DFT results

Crystal	System	Method	Remark	Result
Ru(C2H5)Cp(CO)2 adsorbed on Ru(10-15) precovered with 8.9 O per nm²	1.69 nm² surface supercell	optB88-vdW//rev-vdW-DF2	the same calculation in rev-vdW-DF2 missed its lab check on clean surfaces; the layer rearranges into a higher form than its reference, and a lower one may exist; the layer has a lower arrangement that the search missed; the search may have missed a lower arrangement of the layer	chemisorption or physisorption energy (negative if bound) -2.06 eV
NO on Cp-precovered Rh(111) (1.9 Cp/nm²)	1.57 nm² surface supercell	RPBE//rev-vdW-DF2	the same calculation in rev-vdW-DF2 missed its lab check on clean surfaces	chemisorption or physisorption energy (negative if bound) -2.02 eV
adsorbed SiH2I2 on the Si-terminated tetragonal-phase WSi2(112) slab with a preadsorbed CH coverage of 6.4 nm⁻²	1.24 nm² surface supercell	r²SCAN+rVV10//rev-vdW-DF2	the same calculation in rev-vdW-DF2 missed its lab check on clean surfaces; the surface itself rearranges	chemisorption or physisorption energy (negative if bound) -0.62 eV; change in E_ads with respect to the pristine surface (positive = less strongly bound) 0.04 eV
SiH2Cl2 on the hydroxylated (001) facet of monoclinic-phase ZrO2 bearing 7.5 bridging OH nm⁻²	adsorbed without dissociation, 0.93/nm²	r²SCAN+rVV10	not checked against measurements; partly dissociated, with a bond stretched by over 18%	E_slab+ads − E_slab − E_ads,free -1.92 eV
Al(iPr-amd)Cl2 adsorbed on Al-terminated NiAl(100)	iPr-amd: N,N'-diisopropylacetamidinate	optB88-vdW//rev-vdW-DF2	the same calculation in rev-vdW-DF2 missed its lab check	chemisorption or physisorption energy (negative if bound) -2.77 eV; ΔEf (vs. Al(s), CH4(g), NH3(g), HCl(g), H2(g)) -0.13 eV
Al(CH3)2Cl adsorbed on Al-terminated RuAl(100) precovered with 1.9 tmm per nm²	1.07 nm² cell, tmm: trimethylenemethane	optB88-vdW//rev-vdW-DF2	the same calculation in rev-vdW-DF2 missed its lab check on clean surfaces	chemisorption or physisorption energy (negative if bound) -1.84 eV; change in E_ads with respect to the pristine surface (positive = less strongly bound) -0.05 eV
EtSH adsorbed on AlN(0001), with OH on three in four of the top Al atoms and H2O on the rest	adsorbed without dissociation, 1.00/nm²	r²SCAN+rVV10	not checked against measurements; the slab has an unscreened polarization field; the surface is metastable, as it has a lower form	E_slab+ads − E_slab − E_ads,free -0.46 eV
SiH3Cl on NiSi(111), Ni/Si-terminated, precovered with EtCp at 1.9 nm⁻²	1.54 nm² surface supercell	RPBE//rev-vdW-DF2	the same calculation in rev-vdW-DF2 missed its lab check on clean surfaces; an adsorbed state may be short-lived	chemisorption or physisorption energy (negative if bound) 0.30 eV
atomic Br adsorbed on Si-terminated Mo3Si(110) precovered with 17.7 Si per nm²	1.35 nm² surface supercell	RPBE//rev-vdW-DF2	the same calculation in rev-vdW-DF2 missed its lab check on clean surfaces; the search may have missed a lower arrangement of the layer	chemisorption or physisorption energy (negative if bound) -2.71 eV; change in E_ads with respect to the pristine surface (positive = less strongly bound) -0.27 eV
Al(CH3)3 adsorbed on the Al-terminated (110) face of Al3Ti after preadsorption of 3.6 CH3CH(CH3)O species per nm²	1.4 nm² surface supercell	optB88-vdW//rev-vdW-DF2	the same calculation in rev-vdW-DF2 missed its lab check on clean surfaces; an adsorbed state may be short-lived	chemisorption or physisorption energy (negative if bound) -0.55 eV
cyclo[CH(CH3)CH2CH2CH2CH2]* on Ir(100)	-	r²SCAN+rVV10//rev-vdW-DF2	the same calculation in rev-vdW-DF2 missed its lab check	chemisorption or physisorption energy (negative if bound) -1.03 eV; E_f (vs. CH4(g), H2(g)) 3.53 eV
aniline adsorbed on bare WC(0001), ending in W	coverage 1.14 per nm², intact	r²SCAN+rVV10	this method missed its lab check	E_slab+ads − E_slab − E_ads,free -3.31 eV
MoOCl3 adsorbed on Mo(110) precovered with 10.7 NH per nm²	1.12 nm² cell	rev-vdW-DF2	this method missed its lab check on clean surfaces; the layer rearranges into a higher form than its reference, and a lower one may exist; it may split as it lands	chemisorption or physisorption energy (negative if bound) -2.87 eV
CH4/amorphous HfO2 adsorption system with a bare substrate	adsorbed without dissociation, 0.84/nm²	ωB97M-V//r²SCAN+rVV10	not checked against measurements; one small patch, and a learned potential made the glass	E_slab+ads − E_slab − E_ads,free -0.47 eV
EtSH adsorbed on bare α-Al2O3(1-102)	adsorbed without dissociation, 0.82/nm²	rev-vdW-DF2//r²SCAN+rVV10	not checked against measurements; at best metastable, as a reacted form is lower in r2SCAN+rVV10	E_slab+ads − E_slab − E_ads,free -1.17 eV
Hf(NMe2)4 adsorbed on β-Si3N4(0001) with 6.0 Cl and 6.0 NH per nm²	adsorbed without dissociation, 0.67/nm²	HSE06-D3//r²SCAN+rVV10	not checked against measurements	E_slab+ads − E_slab − E_ads,free -0.65 eV